Within PBEsol, cubic AlAs [No. 216] (stretched along [100], otherwise unconstrained) is found to have a true tensile stress (at 15% tensile strain) of 13.2 GPa, a true tensile stress (at 17.5% tensile strain) of 15.4 GPa, a true tensile stress (at 20% tensile strain) of 17.5 GPa, a true tensile stress (at 22.5% tensile strain) of 19.4 GPa, a true tensile stress (at 25% tensile strain) of 20.8 GPa and a true tensile stress (at 27.5% tensile strain) of 21.8 GPa.
cubic Rh [No. 225] (strained along the (111) plane normal, no lateral cell relaxation) was studied in RPBE (remark: past the first instability in r2SCAN), where its true tensile stress (at 12% tensile strain) equals 31.9 GPa, its true tensile stress (at 15% tensile strain) equals 34.3 GPa, its true tensile stress (at 18% tensile strain) equals 35.3 GPa, its true tensile stress (at 21% tensile strain) equals 35.5 GPa, its true tensile stress (at 24% tensile strain) equals 34.9 GPa and its true tensile stress (at 27% tensile strain) equals 33.8 GPa.
Within r2SCAN, NiSi [Pnma] (MnP-type structure, axes b < a < c, in tension along [011], other stresses relaxed) (remark: the structure may change to another form before the highest stress; not well converged with the k-mesh, so an early peak may not be real; past the peak, where the crystal may have given way) is found to have a true tensile stress (at 19.7% tensile strain) of 16.5 GPa.
Ordered Ge-for-Si substitution (1 per 2 Si sites) in Si [No. 227] (electrically neutral F-43m cell of SiGe, tensile test along [111], fully relaxed apart from the imposed strain) was studied in PBEsol, where its true tensile stress (at 15% tensile strain) equals 16.4 GPa, its true tensile stress (at 17.5% tensile strain) equals 16.9 GPa, its true tensile stress (at 20% tensile strain) equals 16.9 GPa and its true tensile stress (at 22.5% tensile strain) equals 16.3 GPa.
Within r2SCAN, Mo [Im-3m] (in tension along [110], other stresses relaxed) (remark: past the first instability in r2SCAN) is found to have a true tensile stress (at 37.5% tensile strain) of 42.6 GPa.
Within RPBE, cubic TiN [No. 225] (stretched along [210], otherwise unconstrained) (remark: past the first instability in r2SCAN) is found to have a true tensile stress (at 12.5% tensile strain) of 31.1 GPa, a true tensile stress (at 15% tensile strain) of 31.7 GPa and a true tensile stress (at 17.5% tensile strain) of 31.1 GPa.
Ordered Sc-for-Ga substitution (1 per 6 Ga sites) in GaN [No. 186] (wurtzite-type, uncharged Ga5ScN6 cell in space group P31m, [0001] tensile loading with all other stresses relaxed to zero) was studied in r2SCAN, where its true tensile stress (at 1% tensile strain) equals 2.71 GPa, its true tensile stress (at 2.5% tensile strain) equals 6.79 GPa, its true tensile stress (at 5% tensile strain) equals 13.5 GPa, its true tensile stress (at 7.5% tensile strain) equals 19.9 GPa, its true tensile stress (at 10% tensile strain) equals 25.4 GPa and its true tensile stress (at 12.5% tensile strain) equals 29.0 GPa.
cubic InP [No. 216] (constant hydrostatic P = 8 GPa, tension ∥ [111], other σij relaxed, σ and ε referenced to the state under P alone) was studied in PBEsol, where its true tensile stress (at 30% tensile strain) equals 19.7 GPa.
cubic W [No. 229] (tensile axis [111], superimposed isotropic tension held at 2 GPa, remaining stresses relaxed, with the hydrostatically expanded crystal as the stress and strain reference) was studied in RPBE, where its true tensile stress (at 15% tensile strain) equals 29.8 GPa, its true tensile stress (at 17.5% tensile strain) equals 32.6 GPa, its true tensile stress (at 20% tensile strain) equals 34.8 GPa, its true tensile stress (at 22.5% tensile strain) equals 36.4 GPa, its true tensile stress (at 25% tensile strain) equals 37.0 GPa and its true tensile stress (at 27.5% tensile strain) equals 36.0 GPa.
Within PBEsol, Ge [Fd-3m] (in tension along [221], other stresses relaxed) is found to have a true tensile stress (at 15% tensile strain) of 12.0 GPa, a true tensile stress (at 17.5% tensile strain) of 12.2 GPa, a true tensile stress (at 20% tensile strain) of 12.1 GPa and a true tensile stress (at 22.5% tensile strain) of 10.5 GPa.
hexagonal TaN [No. 187] (WC prototype, uniaxial deformation normal to the (0001) plane, zero transverse strain) was studied in PBEsol, where its true tensile stress (at 1.2% tensile strain) equals 9.90 GPa, its true tensile stress (at 3% tensile strain) equals 23.4 GPa, its true tensile stress (at 6% tensile strain) equals 42.9 GPa, its true tensile stress (at 9% tensile strain) equals 59.1 GPa and its true tensile stress (at 12% tensile strain) equals 72.7 GPa.
Within RPBE, hexagonal AlN [No. 186] (wurtzite-type, stretched along [2-1-13] with transverse and shear stresses relaxed to zero) is found to have a true tensile stress (at 15% tensile strain) of 33.6 GPa, a true tensile stress (at 17.5% tensile strain) of 36.9 GPa, a true tensile stress (at 20% tensile strain) of 39.3 GPa, a true tensile stress (at 22.5% tensile strain) of 40.3 GPa and a true tensile stress (at 25% tensile strain) of 39.4 GPa.
Within r2SCAN, cubic Cu [No. 225] (stretched along [100], otherwise unconstrained) (remark: past the first instability in r2SCAN) is found to have a true tensile stress (at 25% tensile strain) of 24.7 GPa, a true tensile stress (at 25.6% tensile strain) of 25.0 GPa, a true tensile stress (at 26.2% tensile strain) of 25.2 GPa, a true tensile stress (at 27.5% tensile strain) of 25.9 GPa, a true tensile stress (at 30% tensile strain) of 26.8 GPa and a true tensile stress (at 32.5% tensile strain) of 27.5 GPa.
Within PBEsol, cubic AlRu [No. 221] (strained along the (111) plane normal, no lateral cell relaxation) is found to have a true tensile stress (at 1.2% tensile strain) of 4.53 GPa, a true tensile stress (at 3% tensile strain) of 10.4 GPa, a true tensile stress (at 6% tensile strain) of 18.2 GPa, a true tensile stress (at 9% tensile strain) of 23.8 GPa, a true tensile stress (at 12% tensile strain) of 27.8 GPa and a true tensile stress (at 15% tensile strain) of 30.4 GPa.
SiC [P63mc] (4H polytype, in tension along [0001], other stresses relaxed) was studied in RPBE, where its true tensile stress (at 1% tensile strain) equals 5.01 GPa, its true tensile stress (at 2.5% tensile strain) equals 12.1 GPa, its true tensile stress (at 5% tensile strain) equals 22.7 GPa, its true tensile stress (at 7.5% tensile strain) equals 31.4 GPa, its true tensile stress (at 10% tensile strain) equals 38.0 GPa and its true tensile stress (at 12.5% tensile strain) equals 42.1 GPa.
Within PBEsol, C [Fd-3m] (under a constant hydrostatic pressure of 4 GPa, in tension along [100], other stresses relaxed, stress and strain counted from the hydrostatic state) (remark: past the first instability in r2SCAN) is found to have a true tensile stress (at 32.5% tensile strain) of 216.4 GPa, a true tensile stress (at 35% tensile strain) of 220.7 GPa, a true tensile stress (at 37.5% tensile strain) of 222.7 GPa, a true tensile stress (at 40% tensile strain) of 221.2 GPa, a true tensile stress (at 42.5% tensile strain) of 218.9 GPa and a true tensile stress (at 45% tensile strain) of 214.9 GPa.
Within RPBE, cubic GaAs [No. 216] (stretched along [110], otherwise unconstrained) is found to have a true tensile stress (at 30% tensile strain) of 10.8 GPa and a true tensile stress (at 32.5% tensile strain) of 10.6 GPa.
CoSi2 [Fm-3m] (fluorite-type structure, in tension along [210], other stresses relaxed) was studied in PBEsol (remark: past the first instability in r2SCAN), where its true tensile stress (at 12.5% tensile strain) equals 18.1 GPa, its true tensile stress (at 15% tensile strain) equals 21.1 GPa, its true tensile stress (at 17.5% tensile strain) equals 23.5 GPa, its true tensile stress (at 20% tensile strain) equals 25.9 GPa, its true tensile stress (at 22.5% tensile strain) equals 28.2 GPa and its true tensile stress (at 25% tensile strain) equals 30.1 GPa.
tetragonal AlTi [No. 123] (L10 structure, in tension along [001], other stresses relaxed) was studied in PBEsol, where its true tensile stress (at 1% tensile strain) equals 1.16 GPa, its true tensile stress (at 2.5% tensile strain) equals 2.92 GPa, its true tensile stress (at 5% tensile strain) equals 5.86 GPa, its true tensile stress (at 7.5% tensile strain) equals 8.68 GPa, its true tensile stress (at 10% tensile strain) equals 11.4 GPa and its true tensile stress (at 12.5% tensile strain) equals 14.4 GPa.
cubic Al [No. 225] (strained along the (111) plane normal, no lateral cell relaxation) was studied in PBEsol (remark: past the first instability in r2SCAN), where its true tensile stress (at 36% tensile strain) equals 11.5 GPa.
Within PBEsol, rhombohedral NbLiO3 [No. 161] (LiNbO3-type crystal, [2-1-10] tensile test, cell otherwise free to relax) is found to have a true tensile stress (at 8.5% tensile strain) of 9.96 GPa and a true tensile stress (at 10% tensile strain) of 9.68 GPa.
rhombohedral Al2O3 [No. 167] (corundum lattice, stretched along [10-10] with full lateral and shear relaxation) was studied in PBEsol, where its true tensile stress (at 1% tensile strain) equals 3.87 GPa, its true tensile stress (at 2.5% tensile strain) equals 9.32 GPa, its true tensile stress (at 5% tensile strain) equals 17.2 GPa, its true tensile stress (at 7.5% tensile strain) equals 23.6 GPa, its true tensile stress (at 10% tensile strain) equals 27.8 GPa and its true tensile stress (at 11.5% tensile strain) equals 28.5 GPa.
Within RPBE, cubic ScAl3 [No. 221] (Cu3Au-type (L1_2), tensile loading in the [100] direction, zero transverse and shear stresses) (remark: past the first instability in r2SCAN) is found to have a true tensile stress (at 30% tensile strain) of 16.2 GPa, a true tensile stress (at 32.5% tensile strain) of 16.1 GPa and a true tensile stress (at 35% tensile strain) of 15.8 GPa.
Within r2SCAN, SiO2 [P3121] (α-quartz structure, in uniaxial strain normal to (0001), lateral lattice held) is found to have a true tensile stress (at 1.2% tensile strain) of 1.29 GPa, a true tensile stress (at 3% tensile strain) of 3.08 GPa, a true tensile stress (at 6% tensile strain) of 5.96 GPa, a true tensile stress (at 9% tensile strain) of 8.69 GPa, a true tensile stress (at 12% tensile strain) of 14.1 GPa and a true tensile stress (at 13.5% tensile strain) of 17.3 GPa.